bixbyite O3Y2, scandium atom occupying an yttrium lattice site, charge +1, spin 1/2, on the Y site with 6 O at a mean 2.28 Å, about C1 symmetry, nucleus: O with 4 Y at 2.23 to 2.35 Å, 2.98 Å from the atom with the most spin / PBEsol on HSE06 geometries / isotropic ¹⁷O hyperfine coupling a -2.09 MHz / axial ¹⁷O hyperfine coupling b (A∥ = a + 2b) -7.58 MHz / quadrupole coupling eQVzz/h of ¹⁷O -0.89 MHz / net spin on the atom (in its Voronoi cell) 0.050 electrons
short-circuited Rh(001)/PbZr0.5Ti0.5O3(001)/Rh(001) capacitor with a tetragonal P4mm film, 16 cation planes thick, ending in (Zr,Ti)O2 below and PbO above, ordered alloy, fcc Rh strained to fit the film, single domain / r²SCAN+rVV10 (remark: not checked against measurements) / lower principal strain of the electrode to fit the film (positive if tensile) -6.0 % / higher principal strain of the electrode to fit the film (positive if tensile) -6.0 %
wet-etch reaction in which aqueous HF2⁻ breaks the Si-Si bond of silicon modeled as a SiH2(SiH3)-SiH3 cluster, explicit solvation by 6 further H2O, 1 mol dm⁻³ etchant, by an associative mechanism / ωB97M-V/SMD//B3LYP-D4 (remark: this method missed its lab check; the change with temperature is unreliable; rough, as its top isn't a saddle) / Gibbs energy barrier at 80 °C (largest rise from the reactants or any minimum reached first) 119.9 kJ/mol / log10 of the Eyring rate per bond in s⁻¹ (80 °C, 1 mol/L of etchant) -4.9
fluorinated monoclinic ZrO2(-111), with 18.0 F per nm², reaction Zr(OiPr)3* + F* → Zr vacancy + ZrF(OiPr)3(g) at a top Zr atom (originally bonded to 6 F; already out on the surface, 6.4 Å from its lattice site), in a rebuilt form of the surface, 1.33 nm² cell / ωB97M-V//r²SCAN+rVV10 (remark: not checked against measurements; includes a rearrangement of the surface; the surface has many rebuilt forms, and lower ones may exist; the surface is metastable, as it has a lower form) / desorption energy of the etch product 3.86 eV
water attack facilitated by NH3(aq) on the SiN_x model cluster Si(NH2)(OH)2-NH2 with rupture of the Si–N bond, explicit solvation by 3 further H2O, 1 mol dm⁻³ etchant, by an associative mechanism / ωB97M-V/SMD//B3LYP-D4 (remark: this method missed its lab check; the change with temperature is unreliable; ωB97M-V's Si-N barriers are far below those from measured etch rates) / Gibbs energy barrier at 80 °C (largest rise from the reactants or any minimum reached first) 61.5 kJ/mol / log10 of the Eyring rate per bond in s⁻¹ (80 °C, 1 mol/L of etchant) 3.8
N dangling bond (backed by two Si) with added F near the interface of nitrided SiO2 on Si0.75Ge0.25(110) strained to Si, in the Si0.75Ge0.25, 0.2 Å away from interface 2 / HSE06 (remark: one site in one model; the defect moves or rebonds away from this site; the site was built around H, so may be tight; a lower structure may be missing; not checked against measurements) / binding energy (positive if bound) relative to interstitial F 5.9 Å into the amorphous SiO2 (Fermi level at the VBM of Si0.75Ge0.25) -2.21 eV / binding energy (positive if bound) relative to interstitial F 5.9 Å into the amorphous SiO2 (Fermi level at mid-gap of Si0.75Ge0.25) -2.31 eV / binding energy (positive if bound) relative to interstitial F 5.9 Å into the amorphous SiO2 (Fermi level at the CBM of Si0.75Ge0.25) -2.75 eV
ZB AsGa, arsenic-on-gallium antisite neighboring the hydrogen interstitial, charge -1, C3v symmetry, local vibrational mode: the highest of 2, mainly a stretch of As-H / r²SCAN / isotope shift of the harmonic wavenumber (D in place of the defect's H) -540.2 cm-1 / harmonic H/D wavenumber ratio (D in place of the defect's H) 1.406
amorphous InGaO_x (In/Ga = 1/5), Ga atom (neighbours O at 1.81, 1.83, 1.86 and 1.87 Å; nearest metal Ga at 3.02 Å; 2.45 Å from the defect) at interstitial H (charge +1; as a hydroxyl; nearest metals Ga at 2.4 Å, Ga at 2.5 Å, Ga at 2.6 Å, Ga at 3.0 Å and Ga at 3.4 Å) / HSE06 on r²SCAN geometries (remark: such values missed their lab check; a learned potential made the glass) / quadrupole coupling C_Q of ⁷¹Ga 15.4 MHz / field-gradient asymmetry η 0.80
SiF3-C2H5 cluster (modelling a low-k film, as deposited or after a plasma) undergoing Si-C bond cleavage by OH⁻ in water, explicit solvation by 3 further H2O, 1 mol dm⁻³ etchant, by an associative mechanism / B3LYP-D4/C-PCM (remark: this method missed its lab check) / Gibbs energy rise at 25 °C (between the two points that set ωB97M-V's barrier) 156.7 kJ/mol
Nb in Im-3m, Ti-O pair (Ti on Nb's site and interstitial O), 108-site supercell, 2.15 Å apart, sharing 4 host neighbours, O beside 5 Nb / r²SCAN / change in the relaxation volume on pairing -0.2 Å³ / largest displacement of a host atom 0.41 Å / Bader charge of Ti 1.02 e / shortest Ti-Nb distance 2.89 Å / displacement of Ti off the lattice site 0.16 Å / Bader charge of O -1.39 e
bare Mo(110), ordered monolayer of the thiol C6HF5S (R-SH → RS* + ½ H2, R = pentafluorophenyl) / BEEF-vdW on rev-vdW-DF2 geometries (remark: not checked against measurements; a small difference, which magnifies errors; at one density or more, a packing with broken molecules is lower, so the layer may not last) / reaction energy per added molecule (on going from 2.86 to 3.58 per nm², negative if favourable) -3.3 eV
o-HfO2 in Pca21, orthorhombic, tungsten atom occupying a hafnium lattice site, overall spin moment 2 μB when the defect charge is -2, 1 μB when it is -3 / DD-r²SCAN (remark: one charge is never the lowest (negative U)) / transition level above valence band (-2/-3) 5.65 eV / transition level below conduction band (-2/-3) 1.22 eV
cubic diamond (C), substitutional molybdenum dopant, 1E20 defects/cm3 of charge +2, Mo relaxes away from the ideal site, no phonon scattering by carriers, single-mode RTA, 300 K / HSE06 (partly with r²SCAN force constants) + T-matrix and Boltzmann transport (remark: the same calculation in r2SCAN missed its lab check on dopants that give free carriers; from a small supercell, whose images affect the defect strongly) / phonon frequency (below which 50% of the heat is carried) 4.8 THz / phonon mean free path (below which 50% of the heat is carried) 770 nm
amorphous SiO2 with a surface OH density of 4.1 nm⁻², band of the antisymmetric deformation of CH3 bonded to Si (4 modes per cell) at the reacting site after the step O-H* + SiMe3(NEt2) → O-SiMe2(NEt2)* + CH4, lateral cell size 1.5 nm² / PBEsol (remark: not checked against measurements; one small patch, and a learned potential made the glass; the product may have lower forms) / infrared intensity (per cell, field normal to the surface) 9.5 km/mol
elementary step Co(CH2CHCH2)(CO)3* → Co(CH2CHCH)(CO)3* + H* on the Si termination of CoSi2(111) at 8.1 nm⁻² Cl precoverage, simulation cell of 1.49 nm² in the surface plane / optB88-vdW//rev-vdW-DF2 (remark: the same calculation in rev-vdW-DF2 missed its lab check on clean surfaces' barriers; the surface itself rearranges; the barrier may be too high, as the path starts above the reactants' lowest state; the layer rearranges into a higher form than its reference, and a lower one may exist) / activation barrier from the adsorbed reactant 2.01 eV
*CH3OH → *CH3O + *H on CH2CHCH2*-precovered Ru(0001), 2.9 CH2CHCH2* nm⁻², simulation cell of 1.02 nm² in the surface plane / r²SCAN+rVV10//rev-vdW-DF2 (remark: the same calculation in rev-vdW-DF2 missed its lab check on clean surfaces' barriers) / activation barrier from the adsorbed reactant 0.50 eV / reverse activation barrier from the separately adsorbed products 1.45 eV
amorphous InZnO_x (In/Zn = 1/2), O atom (bonded to 2 In and 2 Zn at 2.08 to 2.20 Å), defect-free quenched configuration #6 / r²SCAN with semicore states (remark: such values missed their lab check; a learned potential made the glass) / quadrupole coupling C_Q of ¹⁷O -2.76 MHz
orthorhombic N2OSi2 in Cmc21, orthorhombic, aluminum atom occupying a silicon lattice site neighboring a boron atom occupying a silicon lattice site, charge -1, spin 1/2, about C1 symmetry, nucleus: B with 1 O at 1.46 Å and 3 N at 1.57 to 1.62 Å, part of the defect, 1.62 Å from the atom with the most spin / r²SCAN on HSE06 geometries / quadrupole coupling eQVzz/h of ¹¹B 0.47 MHz / net spin on the atom (in its Voronoi cell) -0.014 electrons
Si-O bond-breaking step in wet etching of SiO2 (modeled by the Si(OH)F2-OSiH3 cluster) by liquid water, 1 further explicit water, in pure water, an alternative to the lowest path found, associative path / LC-ωPBE-D3(BJ)/SMD//B3LYP-D4 (remark: this method missed its lab check) / Gibbs energy barrier at 25 °C (largest rise from the reactants or any minimum reached first) 66.2 kJ/mol
wurtzite GaN in P63mc, Cd on Ga's site next to interstitial Li, charge +1, spin 1/2, about Cs symmetry, nucleus: Ga with 4 N at 1.94 to 1.95 Å, 3.49 Å from the atom with the most spin / HSE06 / quadrupole coupling eQVzz/h of ⁶⁹Ga -2.23 MHz / field-gradient asymmetry η 0.81 / net spin on the atom (in its Voronoi cell) -0.003 electrons / net s spin on the atom (in its PAW sphere) -0.001 electrons / net p spin on the atom (in its PAW sphere) -0.002 electrons / net d spin on the atom (in its PAW sphere) 0.001 electrons
monoclinic O2Zr in P21/c, monoclinic, chlorine atom occupying an oxygen lattice site neighboring a zirconium vacancy, q = -1, 3-fold coordinated O site, host O–Zr bond lengths 2.05–2.16 Å / r²SCAN (remark: such values missed their lab check) / initial-state O 1s binding-energy shift from the perfect crystal (one atom 4.0 Å from the defect's centre) -0.07 eV / initial-state O 1s binding-energy shift from the perfect crystal (one atom 4.9 Å from the defect's centre) -0.42 eV
θ-Al2O3, aluminum vacancy neighboring the hydrogen interstitial, charge -1, spin 1/2, on the Al site with 4 O at a mean 1.77 Å, about Cs symmetry, nucleus: Al with 4 O at 1.75 to 1.80 Å, 3.13 Å from the atom with the most spin, mean of 2 alike / PBEsol on HSE06 geometries / quadrupole coupling eQVzz/h of ²⁷Al 5.67 MHz / net spin on the atom (in its Voronoi cell) -0.001 electrons
trigonal tungsten carbide W2C in P-31m, trigonal, oxygen interstitial, H2O and H2 partial pressures of 1 bar each, compound formation neglected / r²SCAN+rVV10 on rescaled r²SCAN geometries (remark: not checked against measurements) / log10 of the solubility in O atoms per host atom (100 °C) -25.7 / log10 of the solubility in O atoms per host atom (400 °C) -15.4 / log10 of the solubility in O atoms per host atom (800 °C) -10.4
tetragonal titanium oxide TiO2 in I41/amd, tetragonal, anatase structure, uniaxial tension along [001], all other stress components relaxed / r²SCAN / distance between the Ti-O neighbours that the load stretches most (at 0% tensile strain) 1.986 Å / distance between the Ti-O neighbours that the load stretches most (at 1% tensile strain) 1.994 Å / distance between the Ti-O neighbours that the load stretches most (at 2.5% tensile strain) 2.007 Å / distance between the Ti-O neighbours that the load stretches most (at 5% tensile strain) 2.031 Å / distance between the Ti-O neighbours that the load stretches most (at 7.5% tensile strain) 2.056 Å / distance between the Ti-O neighbours that the load stretches most (at 10% tensile strain) 2.084 Å
interstitial Fe solute atom in hydrogen-containing amorphous silicon nitride (SiN:H, 20% H), defect charge +2, E_F at mid-gap, mean over cells (lowest-energy site in each) / r²SCAN (remark: not checked against measurements; the glass is a bond-switching model; the guest binds to a flaw of the glass in some cells) / solution energy (against bulk Fe) 3.08 eV / solution energy (against a free Fe atom) -1.55 eV
the gas-phase protolysis HfCl4 + (CH3)3CNH2 → Hf((CH3)3CNH)Cl3 + HCl / PW6B95-D3(BJ)//ωB97X-D3(BJ) (remark: the same calculation in ωB97M-V missed its lab check on activation energies; the saddle lies below the separated products) / activation enthalpy at 298 K (from separated reactants, singlet path) 51.8 kJ/mol
amorphous GaZnO_x (Ga/Zn = 2/1), Ga atom (with a share of the trapped electrons; neighbours O at 1.86, 1.88 and 2.03 Å; nearest metal Ga at 2.39 Å; 1.89 Å from the defect) at an O vacancy (charge 0; the missing O was bonded to 3 Ga; nearest metals Ga at 1.4 Å, Ga at 1.9 Å, Ga at 2.7 Å, Zn at 3.2 Å and Ga at 3.5 Å) / r²SCAN ΔSCF (remark: not checked against measurements; a learned potential made the glass) / core-level Ga 2p binding-energy shift (relative to its element's mean in the defect-free film) -0.64 eV
silicon-rich hydrogenated amorphous silicon nitride (SiN:H) with 13% H (modelled as Si52N56H16), reaction Si-N + HCl → Si-Cl + H-N of one molecule with one Si-N bond, at one 1.73 Å bond picked as typical, with the attacked Si bonded to 1 H, 2 N and 1 Si, and the leaving N to 3 Si at angles of 108° and 127° to the bond / PBE0-D3(BJ) on r²SCAN+rVV10 geometries (remark: the glass is a bond-switching model; the attacked bond doesn't fully break) / computed gap of the cell at Γ (in the product) 3.91 eV
aqueous [Sn(C2H4NO2)(OH)4]⁻, octahedral, singlet, ligand bound by 1 amine N and 1 carboxyl O; ligand, in any protonation state: glycinate / B3LYP-D4/C-PCM with no outer waters / O-H bond length of the most positive H 0.970 Å / zero-point energy 318.3 kJ/mol / coordination number of Sn 6
(0001) surface of β-Si3N4 covered by 6.0 NH2 and 6.0 NH per nm², reaction N-SiH2(NEt2)* + NH2 → N-SiH2(NH2)* + NEt2 (ligand's substitution by a radical; following N-H* + SiH2(NEt2)2 → N-SiH2(NEt2)* + HNEt2; the grafted Si is bonded to one NH of the surface), 1.50 nm² slab cell / transition-state theory on rev-vdW-DF2//r²SCAN+rVV10 (remark: not checked against measurements) / log10 of the rate of crossing the barrier in s⁻¹ (from the gas at 1 Torr, per free site, 100 °C) 2.8 / log10 of the rate of crossing the barrier in s⁻¹ (from the gas at 1 Torr, per free site, 200 °C) 2.6 / log10 of the rate of crossing the barrier in s⁻¹ (from the gas at 1 Torr, per free site, 300 °C) 2.5 / log10 of the rate of crossing the barrier in s⁻¹ (from the gas at 1 Torr, per free site, 400 °C) 2.5 / log10 of the rate constant of crossing the barrier in s⁻¹ (from the start of the path, 100 °C) 8.9 / log10 of the rate constant of crossing the barrier in s⁻¹ (from the start of the path, 200 °C) 9.3
O vacancy holding one H in amorphous In-W oxide (In:W = 14:1), mean across sites / r²SCAN (remark: a learned potential made the glass; not checked against measurements; only 6 of 12 sites gave a value; in r2SCAN it would probably ionise first at most sites) / lowest single-hop barrier (charge +1, from H on metal to a hydroxyl) 1.35 eV
bare copper (111) substrate, band of the skeletal bend at CH bonded to two C (mixed with the skeletal bend at CH bonded to two C and Cu; skeletal bend at C bonded to two C and N; the highest in wavenumber of 5 such; one mode per cell) at the reacting site after the step aniline → NHPh* + H* (aniline dissociates at a bond to H), lateral cell size 0.9 nm² / rev-vdW-DF2 (remark: not checked against measurements; the product may have lower forms) / infrared intensity (per cell, field normal to the surface) 0.0 km/mol